Simulation summary

DFT (r2SCAN) run on Mo5B2As [I4/mcm] finished: CIELAB lightness L* = 81, color coordinate a* = 1, b* = 8, chroma C* = 8
DFT (r2SCAN) run on La2ScPt4Al3 [P-4m2] finished: CIELAB lightness L* = 75, color coordinate a* = 1, b* = 6, chroma C* = 6
DFT (r2SCAN) run on AgAuSn4 [I-4m2] finished: CIELAB lightness L* = 94, color coordinate a* = 0.00, b* = 1, chroma C* = 1
DFT (r2SCAN) run on Sc3HfPd4 [R-3m] finished: CIELAB lightness L* = 71, color coordinate a* = 8, b* = 27, chroma C* = 28
DFT (r2SCAN) run on Pd8AuSn6 [R-3] finished: CIELAB lightness L* = 81, color coordinate a* = 2, b* = 3, chroma C* = 4
DFT (r2SCAN) run on Sr3Pt4Ga4 [I-43m] finished: CIELAB lightness L* = 73, color coordinate a* = 3, b* = 11, chroma C* = 12
DFT (r2SCAN) run on CoAuAl2 [P4/mmm] finished: CIELAB lightness L* = 77, color coordinate a* = 4, b* = -1, chroma C* = 4
DFT (r2SCAN) run on Zr5Ga2Bi2 [Cmce] finished: CIELAB lightness L* = 73, color coordinate a* = 0.00, b* = 5, chroma C* = 5
DFT (r2SCAN) run on Sc4GeCBi [Cmcm] finished: CIELAB lightness L* = 72, color coordinate a* = -1, b* = 3, chroma C* = 3
DFT (r2SCAN) run on Mg2RhPt [Fm-3m] finished: CIELAB lightness L* = 84, color coordinate a* = -3, b* = 10, chroma C* = 11
DFT (r2SCAN) run on EuZn2Ge2 [I4/mmm] finished: CIELAB lightness L* = 77, color coordinate a* = 2, b* = -2, chroma C* = 3
DFT (r2SCAN) run on Ca2Pt2Si [Fdd2] finished: CIELAB lightness L* = 77, color coordinate a* = 1, b* = 5, chroma C* = 5
DFT (r2SCAN) run on Sr2CaAg3 [P-3m1] finished: CIELAB lightness L* = 75, color coordinate a* = -7, b* = -3, chroma C* = 8
DFT (r2SCAN) run on Zn2Ga3Al6 [R-3m] finished: CIELAB lightness L* = 96, color coordinate a* = 1, b* = 0.00, chroma C* = 1
DFT (r2SCAN) run on YZr2In [Cmcm] finished: CIELAB lightness L* = 75, color coordinate a* = 0.00, b* = 0.00, chroma C* = 0.00
DFT (r2SCAN) run on CaRhPdIn [F-43m] finished: CIELAB lightness L* = 79, color coordinate a* = -2, b* = 2, chroma C* = 2
DFT (r2SCAN) run on Mg4IrPt2 [R-3m] finished: CIELAB lightness L* = 84, color coordinate a* = 1, b* = 6, chroma C* = 6
r2SCAN+rVV10 run on Ca2LaRu [Cmcm] finished: CIELAB lightness L* = 78, color coordinate a* = -1, b* = 5, chroma C* = 5
DFT (r2SCAN) run on RhCu3Ga3 [P63/m] finished: CIELAB lightness L* = 76, color coordinate a* = 5, b* = -2, chroma C* = 5
r2SCAN+rVV10 run on La4AsPS2 [P2/m] finished: CIELAB lightness L* = 55, color coordinate a* = -10, b* = -9, chroma C* = 13
r2SCAN+rVV10 run on NaBa2O [Cmme] finished: CIELAB lightness L* = 74, color coordinate a* = 6, b* = 18, chroma C* = 19
DFT (r2SCAN) run on SrAuAl [P-6m2] finished: CIELAB lightness L* = 83, color coordinate a* = 3, b* = 1, chroma C* = 3
DFT (r2SCAN) run on Zn6Sb [P4/mmm] finished: CIELAB lightness L* = 88, color coordinate a* = 4, b* = 4, chroma C* = 5
DFT (r2SCAN) run on Zr3Sn [Cmcm] finished: CIELAB lightness L* = 78, color coordinate a* = 0.00, b* = 3, chroma C* = 3
DFT (r2SCAN) run on CoSbTe [Pmn21] finished: CIELAB lightness L* = 77, color coordinate a* = 0.00, b* = -1, chroma C* = 1
DFT (r2SCAN) run on BaAuIn5 [P4/mmm] finished: CIELAB lightness L* = 87, color coordinate a* = 1, b* = 1, chroma C* = 2
DFT (r2SCAN) run on La12Ni6Te [Im-3] finished: CIELAB lightness L* = 78, color coordinate a* = 1, b* = 4, chroma C* = 4
DFT (r2SCAN) run on MgHfRhIr [F-43m] finished: CIELAB lightness L* = 75, color coordinate a* = 0.00, b* = 13, chroma C* = 13
DFT (r2SCAN) run on MoCrIr6 [P4/mmm] finished: CIELAB lightness L* = 85, color coordinate a* = 0.00, b* = -1, chroma C* = 1
DFT (r2SCAN) run on MgNbRu2 [P4/mmm] finished: CIELAB lightness L* = 81, color coordinate a* = -2, b* = -3, chroma C* = 4
DFT (r2SCAN) run on LaRhPdAs2 [P4/nmm] finished: CIELAB lightness L* = 67, color coordinate a* = 5, b* = -4, chroma C* = 6
DFT (r2SCAN) run on La2AgAu3Si4 [P-4m2] finished: CIELAB lightness L* = 76, color coordinate a* = 0.00, b* = -3, chroma C* = 3